Calculated properties

r²SCAN on HSE06 geometries gives a Sr vacancy (VSr) in tetragonal TiSrO3 (charge -1, spin 1/2, about C1 symmetry, nucleus: O with 2 Ti at 1.86 to 1.98 Å and 3 Sr at 2.68 to 2.83 Å, 2.79 Å from the atom with the most spin, mean of 2 alike) (remark: this charge is never the stable one; some of the distortion may be the host's own) an e²qQ/h for ¹⁷O of -0.74 MHz and a net spin within the atom's Voronoi cell of 0.032 electrons.

PBEsol on HSE06 geometries gives Ta on Hf's site in monoclinic HfO2 (P21/c) (charge 0, spin 1/2, about C1 symmetry, nucleus: O with 1 Ta at 2.15 Å and 3 Hf at 2.15 to 2.24 Å, 2.15 Å from the atom with the most spin) (remark: the sign means little, as η is near 1) an e²qQ/h for ¹⁷O of 1.03 MHz.

DD-PBE0 on HSE06 geometries predicts that an Al-for-Ti substitution (AlTi) in anatase (TiO2) (charge +1, spin 1, about Cs symmetry, nucleus: O with 3 Ti at 1.91 to 2.00 Å, 2.73 Å from the atom with the most spin, mean of 2 alike) (remark: a lower, rearranged state exists; the sign means little, as η is near 1) has an e²qQ/h for ¹⁷O of -1.04 MHz.

DD-PBE0 on HSE06 geometries gives the vacancy-vacancy pair (VGe–VO) in rutile GeO2 (charge -1, spin 1/2, about Cs symmetry, nucleus: O with 2 Ge at 1.78 Å, 2.78 Å from the atom with the most spin, mean of 2 alike) (remark: the sign means little, as η is near 1) an e²qQ/h for ¹⁷O of -6.80 MHz.